Calculated properties

PET-MAD-S 1.6 (machine-learned potential) run on ZrTi3Ag4In4 in P-43m, no. 215 finished: formation energy = 0.07 eV/atom